First-principles data

Q: What does DFT (r2SCAN) give for a (1 1 1) slab of Zn3Hf (Fm-3m, cubic)?
A: The work function is 4.59 eV.

Q: What does DFT (PBEsol) give for a (1 0 0) slab of rock-salt yttrium arsenide (Fm-3m, cubic)?
A: The work function is 4.09 eV.

Task: estimate the DFT (r2SCAN) result for a (1 1 1) slab of ZnNb3 (Pm-3n, cubic).
Answer: work function 3.83 eV

Q: What does DFT (r2SCAN) give for a (30-32) slab of AuPtDy (P-62m, hexagonal)?
A: The work function is 3.76 eV.

Task: estimate the r2SCAN+rVV10 result for the (112) surface of ZrNbFe2Co2AlSn (P-4m2).
Answer: work function 4.44 eV

Task: estimate the DFT (PBEsol) result for a (1 1 1) slab of Al2Fe6C (Fm-3m, cubic).
Answer: work function 5.03 eV

Q: What does DFT (PBEsol) give for a (1 1 1) slab of Pd2NiLi (P4/mmm, tetragonal)?
A: The work function is 4.52 eV.

Task: estimate the DFT (PBEsol) result for a (1 1 3) slab of GaNi6Mg (P4/mmm, tetragonal).
Answer: work function 4.50 eV